Computed values

r2SCAN gives GeSe [P213, No. 198] an elastic shear modulus of 12 GPa and a modulus of elasticity in tension of 29 GPa.